Computed values

MACE-MPA-0 (machine-learned potential) run on Ta₄RhAl₁₁ (C222, No. 21) finished: polycrystalline shear modulus in the Voigt-Reuss-Hill approximation = 95.56 GPa, modulus of elasticity (Hill average) = 241.7 GPa
PW91 run on PbSn (R3̄m, No. 166), (101̄0)-plane biaxial strain: -3% finished: calculated energy band gap = 0.00 eV
PW91+U run on nickel iodide, nanosheet finished: min. optical phonon freq. at Γ (imag. as negative) = 61.82 cm⁻¹
DFT (PBE) run on HfWO₅ (Pc, No. 7), applied [010]–[100] shear of +3% finished: strain energy per atom = 1.853 meV atom⁻¹, σ_shear = 1.389 GPa